First-principles data

| crystal | space group | case | theory | result |
|---|---|---|---|---|
| CoNi2Si6 (001) | Immm | 17.0 Å slab | PBEsol | mean NN distance 2.296 Å; film thickness t from the outermost nuclear positions 15.14 Å; shortest interatomic distance 2.246 Å |
| ordered In0.5Ga0.5N (11-20) | R-3m | 7.8 Å slab | r2SCAN | mean NN distance 2.092 Å; film thickness t from the outermost nuclear positions 6.550 Å; shortest interatomic distance 2.016 Å |
| Ta2PdSe6 | C2/m | 2D sheet, 1L | r2SCAN+D3(BJ) | mean NN distance 2.527 Å; thickness excluding van der Waals radii 3.875 Å; lattice parameter a 3.381 Å; b lattice parameter 19.03 Å |
| Sc2GaN3 | - | (10-10) film, about 8 Å thick ({211} on the underlying cubic axes), with Al for the outermost Sc | PBEsol | mean NN distance 1.960 Å; thickness excluding van der Waals radii 6.951 Å; distance from a substituted site to the nearest host atom in the film 1.826 Å |
| CaMgO4 (001) | P21/c | 10.3 Å slab | PBEsol | mean NN distance 1.725 Å; film thickness t from the outermost nuclear positions 8.787 Å; shortest interatomic distance 1.490 Å |
| AgBiS | Pnma | (010) surface, 4.4 Å film | PBE | mean NN distance 2.460 Å; film thickness t from the outermost nuclear positions 3.210 Å; shortest interatomic distance 2.373 Å |
| CoNiSi2 (100) | Pmn21 | 7.9 Å slab | PBE | mean NN distance 2.237 Å; film thickness t from the outermost nuclear positions 6.136 Å; shortest interatomic distance 2.190 Å |
| AuGaTe2 (11-20) | R3m | 4.4 Å slab | PBEsol | mean NN distance 2.605 Å; film thickness t from the outermost nuclear positions 3.402 Å; shortest interatomic distance 2.600 Å |